Calculated properties

Compound  Symmetry  System  Method  Result
hexagonal In1 N1 Ti2  No. 194  -  SCAN+rVV10  density of states within about 0.4 eV of the Fermi energy 0.505 states/eV per atom
tetragonal Rh2 Y1 Zn2  No. 127  (100) surface, film thickness 10.8 Å  r²SCAN  specific surface energy 1.9 J/m2
C38-type MnAlGe  -  Mg dopant on an Al site (MgAl), 1 out of 8  GGA-PBEsol  unit cell dimension a 3.841 angstrom; lattice parameter c 5.906 angstrom; doped-site bond distance d_avg, averaged over the 9 nearest neighbours 2.701 angstrom; change in average atomic volume 1.047 %
triclinic Au4 Bi1 In10  No. 2  neutral Bi-on-Au antisite (BiAu) (site 2 of 2), supercell size: 30 atoms, reference: pure elements  PET-OMat-S (machine-learned potential)  formation energy 1.3 eV